When the B–Sb complex (B(Ge)–Sb(Ge)) in germanium-I (at the measured lattice, charge 0, C3v symmetry) is calculated with HSE06, the average B–Ge bond length (3 bonds of the defect B, 64-site supercell, single k-point) is 2.137 Å.